1. tetragonal Rb₂MgCl₄ [I4/mmm]: DFT (PBEsol) minimum optical phonon frequency ω_min at the Γ point (imaginary modes negative) 51.54 cm-1, mean high-frequency relative permittivity 2.658, mean long-wavelength refractive index 1.630, Δn (n_e − n_o) -0.013
2. trigonal VMoSSe₃ [P3m1], in the NbMoSSe₃ lattice: r2SCAN+D3(BJ) minimum optical phonon frequency ω_min at the Γ point (imaginary modes negative) 23.71 cm-1